First-principles data

Within LDA, ScInS3 (P21/m) (+1.5% uniaxial strain along [010]) is found to have a lowest zone-center optical phonon frequency (negative if imaginary) of 37.13 cm⁻¹.

Within PBEsol, BaPt₂B₂C (I4/mmm) is found to have a density of states within about 0.2 eV of the Fermi energy of 0.155 states/eV per atom, a G_Hill of 69.56 GPa, a Hill-averaged Young's modulus of 183.9 GPa, an elastic stiffness c11 of 228.5 GPa, an elastic stiffness c12 of 168.9 GPa and an elastic stiffness c13 of 111.3 GPa.

Within TASK, the cesium strontium scandium iodide CsSrScI₆ (P312) (remark: doubtful) is found to have a directionally averaged hole effective mass (harmonic mean) of 5.397 m₀.

the lithium silver indium sulfide LiAgIn₂S₄ (I4̄) was studied in r²SCAN, where its electron effective mass equals 0.23 m₀.

Zn3Ta2O8 (Cmce) was studied in r²SCAN, where its electron effective mass equals 0.47 m₀.

Within SevenNet-0 (machine-learned potential), Fe₂BiSbO₈ (Immm) is found to have a mean atomic volume of 12 Å³ per atom.

Within optB88-vdW, intermetallic MgTi₅ (P6̄m2) (under an applied pressure of 15 GPa) is found to have a calculated band gap of 0.0 eV.

Within PBEsol, Rb₆OTe₂ (P3̄m1) is found to have an elastic stiffness c44 of 8.41 GPa, a Γ-point frequency of the computational cell's topmost phonon branch of 258.0 cm⁻¹, a ν (Hill average) of 0.253, a speed of sound (longitudinal, polycrystalline) of 2.653 km s⁻¹, a polycrystalline transverse sound velocity of 1.526 km s⁻¹ and a Debye temperature from elastic constants of 152.8 K.

Within mBEEF, HgBe₄Se₂Te₃ (R3m) is found to have a calculated band gap of 0.5 eV.

Al3GaP2N2 (I4/mmm) was studied in PBEsol, where its formation energy from the elements equals -0.1 eV/atom.

Within optB86b-vdW, intermetallic MgZrCuAg (F4̄3m) is found to have a formation energy from the elements of -0.2 eV/atom.

In₇P₃Bi₂Sb₂ (R3m) was studied in r2SCAN+SOC (remark: doubtful: it includes the strain energy of another functional's geometry), where its formation energy from the elements equals -0.2 eV/atom.